First-principles data

- KAlSiS₄ (I222): r²SCAN+rVV10 net moment 0.00 μB per atom
- BiScO₄ (bismuth scandium oxide) (I4₁md): DFT (r2SCAN) net moment 0.00 μB per atom